LC-ωPBE-D3(BJ)/SMD//B3LYP-D4 run on H3PO4-mediated hydrolytic cleavage of the Si–H bond of SiH3-H in water, 3 extra explicit H2O, [etchant] = 1 M, direct route, no adduct (remark: this method missed its lab check; the change with temperature is unreliable) finished: log10 of the Eyring rate constant per bond (s⁻¹) at 80 °C and 1 M etchant = -7.0, log10 of the Eyring rate constant per bond (s⁻¹) at 160 °C and 1 M etchant = -4.8
r2SCAN+rVV10 run on Bi2Se3 (R-3m, no. 166), (0001) cleavage, tetradymite structure, fracture plane between layers 2.80 Å apart, Se on both new surfaces finished: energy per unit area to pull the two half-crystals rigidly apart by 0.15 Å = 0.005 J/m², energy per unit area to pull the two half-crystals rigidly apart by 0.3 Å = 0.016 J/m², energy per unit area to pull the two half-crystals rigidly apart by 0.45 Å = 0.032 J/m², energy per unit area to pull the two half-crystals rigidly apart by 0.6 Å = 0.049 J/m², energy per unit area to pull the two half-crystals rigidly apart by 0.8 Å = 0.075 J/m², energy per unit area to pull the two half-crystals rigidly apart by 1.05 Å = 0.106 J/m²
RPBE//rev-vdW-DF2 run on loss of one Cl atom from adsorbed BCl3 to the Rh(100) surface, leaving BCl2* and Cl* (remark: not checked against measurements) finished: reaction energy for separately adsorbed reactants and products = -0.97 eV
PW6B95-D3(BJ)//ωB97X-D3(BJ) run on the gas-phase protolysis Ta(CH3O)3(OH)2 + H2O → Ta(CH3O)2(OH)3 + CH3OH (remark: the same calculation in ωB97M-V missed its lab check on transition metals' reaction enthalpies) finished: enthalpy of reaction at 298 K = 9.0 kJ/mol
HSE06 on r2SCAN geometries run on amorphous oxide with a metal composition of In:Ga:Zn = 10:1:1, O atom (bonded to 3 In and 1 Zn; 2.64 Å from the defect) at an O vacancy with one H 2.5 Å away (charge -1; as H on metal; the missing O was bonded to 2 In and 1 Ga; the metals nearest to the vacant site are In at 1.4 Å, Ga at 1.6 Å, In at 2.2 Å, In at 3.2 Å and In at 3.5 Å) (remark: such values missed their lab check; a learned potential made the glass; metals trap two of the electrons, and in HSE06 such forms are almost never as stable as charge +1) finished: electric quadrupole coupling constant C_Q of the O-17 nucleus = 3.55 MHz
r2SCAN ΔSCF on HSE06 geometries run on amorphous HfO2 on an amorphous Al2O3 substrate, O atom (bonded to 1 Al at 1.70 Å and 1 Hf at 1.90 Å with an angle of 148°; 5.2 Å from the defect's centre; 0.6 Å into the amorphous Al2O3 from the interface) at interstitial H (charge -1; 0.1 Å into the amorphous HfO2 from the interface) in a stack (remark: atoms' shifts narrowly missed their lab check; one small model of the interface; includes a wider rearrangement of the stack) finished: ΔBE(O 1s) vs. the interior mean of defect-free amorphous Al2O3 = -0.76 eV
r2SCAN meta-GGA run on amorphous InGaO_x (In/Ga = 3/1), O atom (bonded to 3 In; 2.74 Å from the defect) at an O vacancy holding one H (charge +1; as H on metal; the missing O was bonded to 3 In; nearest metals In at 2.2 Å, In at 2.5 Å, In at 2.6 Å, In at 2.8 Å and Ga at 3.0 Å) (remark: such values missed their lab check; a learned potential made the glass) finished: electric quadrupole coupling constant C_Q of the O-17 nucleus = 5.56 MHz, quadrupolar asymmetry parameter η_Q = 0.27
DD-r2SCAN run on β-Si3N4 (P63/m), Hf on Si's site next to a vacancy of N, on the N site with 3 Si neighbours at a mean 1.74 Å, net spin 1 μB at charge -2 and 0 μB at charge -3 finished: trap level E_t − E_v (2-/3-) = 6.19 eV, trap depth E_c − E_t (2-/3-) = 0.76 eV
RPBE run on fcc Cu symmetric tilt Σ5 (310)/[001] GB with Cr solute, area per solute atom of 0.81 nm² (remark: only its sign in r2SCAN was checked against measurements) finished: Rice-Wang embrittlement energy per solute atom, signed negative for embrittlers and positive for cohesion enhancers, solute not redistributed after cleavage = 0.56 eV
r2SCAN+rVV10 run on supported Mg_3 cluster on SiC(0001) (4H polytype, one terminal H on every top Si site), lowest total energy among the structures sampled, no cluster-surface reaction (remark: this method missed its lab check) finished: energy gain per atom on clustering of isolated adatoms (positive if clustering is favourable) = 0.24 eV, single-atom removal energy, referenced to an isolated adatom on the surface = 0.55 eV, energy per atom above the bulk-metal reference = 1.48 eV, per-atom atomization energy of the supported cluster, to free atoms and the bare surface = 0.34 eV
r2SCAN meta-GGA run on sinoite (Si2N2O), defect pair of N-site C and an O vacancy defect, ground-state configuration in each charge state (remark: not checked against measurements) finished: defect relaxation volume for q = 0 = -3.8 Å3
r2SCAN meta-GGA run on GaN (P63mc) with Hf on 2.78% of the Ga sites (1.2×10²¹ cm⁻³), periodic array of neutral dopants, at the undoped r2SCAN lattice, no spin-orbit coupling (remark: not checked against measurements) finished: number of delocalised electrons contributed per dopant = 1